Computed values

formula; space group; case; method; remark; result
Lu4CO3; Cmmm; ε_biax = -1.5% in the (001) plane; PBEsol; -; "density of states within about 0.2 eV of the Fermi energy 0.246 states/eV per atom; E_strained − E_unstrained 7.005 meV per atom; mean biaxial stress (tension positive) -5.550 GPa"
Sc3Au2Si4; C2/m; -; PBEsol; -; density of states within about 0.2 eV of the Fermi energy 0.411 states/eV per atom
Pd5PtC2; C2; -; r2SCAN+rVV10; -; density of states within about 0.2 eV of the Fermi energy 0.418 states/eV per atom
A15 Ti3Pt; -; -; optB88-vdW; -; density of states within about 0.2 eV of the Fermi energy 1.303 states/eV per atom
Co2Rh5Pt; I4/mmm; -; MS-PBEl; -; "density of states within about 0.2 eV of the Fermi energy 0.938 states/eV per atom; spin polarization near the Fermi level -20.87 %; maximum local spin moment 2.083 μ_B"
CuPbS3; P21/m; -; r2SCAN; doubtful: the cell's symmetry or starting geometry may have kept it from a lower structure; density of states within about 0.2 eV of the Fermi energy 0.467 states/eV per atom
Cd6InSb; I4/mmm; -; r2SCAN; doubtful; density of states within about 0.2 eV of the Fermi energy 0.419 states/eV per atom
BaAgAl3; I4mm; -; PBEsol; -; "density of states within about 0.2 eV of the Fermi energy 0.465 states/eV per atom; G_Hill 34.64 GPa; E_VRH 87.14 GPa; stiffness matrix element C11 106.6 GPa; stiffness matrix element C12 22.12 GPa; stiffness matrix element C13 48.48 GPa"
MoSnO2; P3m1; -; HSE06; -; "density of states within about 0.2 eV of the Fermi energy 0.288 states/eV per atom; mean carrier speed at the Fermi energy 7.305 10⁵ m/s"
NbRuSi; P-62m; -; N12-SX; -; density of states within about 0.2 eV of the Fermi energy 0.468 states/eV per atom
ZnTaNi2; P4/mmm; -; AM05; -; "density of states within about 0.2 eV of the Fermi energy 0.592 states/eV per atom; mean carrier speed at the Fermi energy 4.294 10⁵ m/s"
PbHg2SeTe2; I4/mmm; -; r2SCAN; -; density of states within about 0.2 eV of the Fermi energy 0.409 states/eV per atom
NbPt; P2/m; keeping the NbRh lattice; r2SCAN; -; density of states within about 0.2 eV of the Fermi energy 0.582 states/eV per atom
Cs4InCuAs2; C2/m; -; PBEsol; -; density of states within about 0.2 eV of the Fermi energy 0.725 states/eV per atom
LaMnSb2; P4/nmm; keeping the YMnSb2 lattice; r2SCAN; -; "density of states within about 0.2 eV of the Fermi energy 0.807 states/eV per atom; maximum local spin moment 3.860 μ_B"
Zr7Mo; P4/mmm; -; PBEsol; -; density of states within about 0.2 eV of the Fermi energy 1.530 states/eV per atom
V6NO; R-3; -; LDA; -; density of states within about 0.2 eV of the Fermi energy 0.879 states/eV per atom
AgZn5; Cmmm; +2.4% biaxial strain in the (001) plane; LDA (VWN); -; density of states within about 0.2 eV of the Fermi energy 0.290 states/eV per atom
MoPt; Pmma; -; LDA; -; "density of states within about 0.2 eV of the Fermi energy 0.759 states/eV per atom; mean carrier speed at the Fermi energy 3.663 10⁵ m/s"
Hf4ZrRh; P4/mmm; -; LDA; -; density of states within about 0.2 eV of the Fermi energy 1.041 states/eV per atom
PdNi3Si2; P-6m2; keeping the CoNi3Si2 lattice; r2SCAN; -; density of states within about 0.2 eV of the Fermi energy 0.495 states/eV per atom
AuSe2Br6; P-1; -; r2SCAN+D4; -; density of states within about 0.2 eV of the Fermi energy 0.340 states/eV per atom
In3AlSb4; P2/m; -; OFR2; -; density of states within about 0.2 eV of the Fermi energy 0.611 states/eV per atom
Hf6PtAl2; P-62m; uniaxial [1-100] strain of +1.6%; rev-vdW-DF2; -; density of states within about 0.2 eV of the Fermi energy 0.880 states/eV per atom